Computed values

crystal, space group, theory, result
CrTeS, P3m1, r²SCAN+rVV10, C11 91.2 GPa; C12 39.7 GPa; C13 23.4 GPa; C33 36.5 GPa; C44 9.7 GPa; C14 -4.4 GPa
TlInICl, R3m, r²SCAN+rVV10, magnitude of the Cl quadrupole coupling constant 0.254 MHz; Cl NQR frequency ν_NQR (highest line) 0.127 MHz